Formula  Space group  System  Functional  J_d (clean limit) [MA/cm²]
eta-Hf3N2  -  -  derived from Eliashberg theory (on r2SCAN's linear response, with PBEsol's spin-orbit correction)  0.00
orthorhombic AlHf2Ge3  No. 38  spin-orbit: if heavy  derived from Eliashberg theory (on r2SCAN's linear response, with PBEsol's spin-orbit correction)  0.00
rhombohedral Sn4Sb2P  No. 166  -  derived from Eliashberg theory (on r2SCAN's linear response, with PBEsol's spin-orbit correction)  8.8
monoclinic ordered Hf0.5Zr2.5N2  No. 12  -  derived from Eliashberg theory (on r2SCAN's linear response, with PBEsol's spin-orbit correction)  19.4
orthorhombic OsTi3B4  No. 47  -  derived from Eliashberg theory (on r2SCAN's linear response, with PBEsol's spin-orbit correction)  0.00
orthorhombic ordered LiMg0.25Hg0.75  No. 71  -  derived from Eliashberg theory (on r2SCAN's linear response, with PBEsol's spin-orbit correction)  4.5
orthorhombic ZrLuGe4  No. 38  -  derived from Eliashberg theory (on r2SCAN's linear response, with PBEsol's spin-orbit correction)  0.55
cubic Sn3Ru4Sc  No. 229  spin-orbit: if heavy  derived from Eliashberg theory (on r2SCAN's linear response, with PBEsol's spin-orbit correction)  0.00
orthorhombic Pb5Pd6Ba3  No. 71  -  derived from Eliashberg theory (on r2SCAN's linear response, with PBEsol's spin-orbit correction)  2.22
orthorhombic Bi4Ti3Ca  No. 69  -  derived from Eliashberg theory (on r2SCAN's linear response, with PBEsol's spin-orbit correction)  0.00
hexagonal Al3IrSc3Ge2  No. 189  -  derived from Eliashberg theory (on r2SCAN's linear response, with PBEsol's spin-orbit correction)  0.00
rhombohedral Sn2CdAs2  No. 166  -  derived from Eliashberg theory (on r2SCAN's linear response, with PBEsol's spin-orbit correction)  2.81
beta-WB  Cmcm  -  derived from Eliashberg theory (on r2SCAN's linear response, with PBEsol's spin-orbit correction)  86.8
Hf8N5  P-4m2  -  derived from Eliashberg theory (on r2SCAN's linear response, with PBEsol's spin-orbit correction)  13.4
C40 TaSi2  P6422  -  derived from Eliashberg theory (on r2SCAN's linear response, with PBEsol's spin-orbit correction)  2.25
Hf2Sb3Te  Cm  -  derived from Eliashberg theory (on r2SCAN's linear response, with PBEsol's spin-orbit correction)  3
tetragonal La5SbTe4  No. 139  -  derived from Eliashberg theory (on r2SCAN's linear response, with PBEsol's spin-orbit correction)  0.00
A15 V3Ir  Pm-3n  -  derived from Eliashberg theory (on r2SCAN's linear response, with PBEsol's spin-orbit correction)  0.00
orthorhombic ThY3P4  No. 65  -  derived from Eliashberg theory (on r2SCAN's linear response, with PBEsol's spin-orbit correction)  0.00
eta-Sn4Au  No. 68  -  derived from Eliashberg theory (on r2SCAN's linear response, with PBEsol's spin-orbit correction)  19.1